Computed values

Within HSEsol, Zr2Nb2Pd (I4/mmm) is found to have a density of states N(E) averaged over approximately E_F ± 0.2 eV of 0.796 states/eV per atom.